Simulation summary

| formula | theory | remark | intrinsic activation energy of the surface step, from the adsorbed reactant [eV] |
|---|---|---|---|
| *CH3C(CH3)NCCH3 → *CH3C(CH2)NCCH3 + *H on CoSi2(111) (Si-terminated) | optB88-vdW//rev-vdW-DF2 | the same calculation in rev-vdW-DF2 missed its lab check | 0.93 |